crystal	system	theory	result
intermediate of the gas-phase ligand exchange Pt(CH3)2(cod) + SiH2I2 → Pt(CH3)(cod)I + SiH2ICH3	singlet, whose only reacting bonds are the old Pt-C and the new Pt-I; cod: 1,5-cyclooctadiene	ωB97X-D3(BJ)	entropy relative to the separated reactants at 298 K and 1 bar -192.1 J/(mol K); bond length d_Pt–Si of the additional bond between the two reacting species 2.30 Å; Mayer bond index of the additional Pt–Si bond joining the two reactants 0.85; bond length d_C–I of the additional bond between the two reacting species 4.76 Å; Mayer bond index of the additional C–I bond joining the two reactants 0.12; Hirshfeld fragment charge (first reactant) 0.35 e
reactant complex of the gas-phase protolysis Ir(acac)(cod) + HN(CH3)2 → Ir(N(CH3)2)(cod) + Hacac	singlet; Hacac: acetylacetone (enol), acac: acetylacetonate, cod: 1,5-cyclooctadiene	ωB97X-D3(BJ)	entropy relative to the separated reactants at 298 K and 1 bar -173.0 J/(mol K); Hirshfeld fragment charge (first reactant) -0.16 e
Ga(CH3)3·(CH3)2NNH2 adduct preceding gas-phase protolysis to Ga(CH3N(CH3)NH)(CH3)2 and CH4	singlet spin state	ωB97X-D3(BJ)	entropy relative to the separated reactants at 298 K and 1 bar -182.7 J/(mol K); Hirshfeld fragment charge (first reactant) -0.27 e